DFT results

[r2SCAN] Bi2PtPd8 [Immm]: heat of formation = -0.2 eV atom⁻¹
[r²SCAN+U] CoK2Br2F2 [C2/m]: heat of formation = -2.1 eV atom⁻¹
[r²SCAN+rVV10] CdTl6Cl8 [Fm-3m]: heat of formation = -1.2 eV atom⁻¹
[r²SCAN+rVV10] Mg2AgNaBr6 [C2/c]: heat of formation = -1.4 eV atom⁻¹
[r²SCAN+U] V4TiCoO12 [C2]: heat of formation = -2.4 eV atom⁻¹
[r2SCAN] AlGa5Zn6 [C2/m]: heat of formation = 0.1 eV atom⁻¹
[r²SCAN+U] CaGa2VO6 [C2/c]: heat of formation = -2.5 eV atom⁻¹
[r²SCAN+rVV10] TcBaO4Br [C2/m]: heat of formation = -2.1 eV atom⁻¹
[r2SCAN] Ni2MgSi [P63/mmc]: heat of formation = -0.4 eV atom⁻¹
[r2SCAN] Sr2Au4Ge3Bi [P-4m2]: heat of formation = -0.5 eV atom⁻¹
[r²SCAN+rVV10] CsSrPrBr6 [P-31c]: heat of formation = -2.2 eV atom⁻¹
[r²SCAN+rVV10] SnMg3Cs2As4 [Cm]: heat of formation = -0.7 eV atom⁻¹
[r2SCAN] VTi2Na3Se6 [C2/m]: heat of formation = -1.3 eV atom⁻¹
[r²SCAN+U] CoMgO2 [P21/m]: heat of formation = -2.1 eV atom⁻¹
[r²SCAN+rVV10] C11H8N4O7 [P-1]: heat of formation = -0.1 eV atom⁻¹
[r²SCAN+U+rVV10] HgCuRb2Br6 [P21/c]: heat of formation = -1.1 eV atom⁻¹
[r²SCAN+rVV10] HfSm3Tl3S8 [R-3m]: heat of formation = -1.7 eV atom⁻¹
[r2SCAN] Ir3Ce2Ge5 [Ibam]: heat of formation = -0.8 eV atom⁻¹
[r2SCAN] Ga3NiY2 [Pmm2]: heat of formation = -0.7 eV atom⁻¹
[r²SCAN+rVV10] AgRb4Cl7 [C2/m]: heat of formation = -1.7 eV atom⁻¹
[r2SCAN] Sn4InIr3Ba2 [P-4m2]: heat of formation = -0.4 eV atom⁻¹
[r2SCAN] SnGaZr4C2 [P-6m2]: heat of formation = -0.9 eV atom⁻¹
[r2SCAN] RhLa2CaSr [P4/mmm]: heat of formation = -0.3 eV atom⁻¹
[r2SCAN] Pd6PtIn [C2/m]: heat of formation = -0.3 eV atom⁻¹